Formula, Space group, Method, Result
Ba₂ZrSnO₆, P4/mmm, PBEsol, density 6.746 g/cm³; mean distance to the nearest neighbour 2.241 Å; lattice constant a 5.854 Å; lattice constant c 4.170 Å; mean distance from the Sn site to its 5 nearest neighbours 2.066 Å
Nb₂S₃Te, P3̄m1, PBE+D3(BJ), density 5.588 g/cm³; mean distance to the nearest neighbour 2.518 Å; lattice constant a 3.380 Å; lattice constant c 24.60 Å; mean distance from the Nb site to its 6 nearest neighbours 2.549 Å